DFT results

formula, system, method, remark, charge state of lowest formation energy over the whole Si band gap [e]
extra oxygen atom in an interstitial position near the (001) Si/SiO2 boundary (atomistic model 2), "2.4 Å into the Si from interface 1, bonded to 2 Si at charge 0", DFT-HSE06, one site in one model; shallow levels aren't counted, 0.00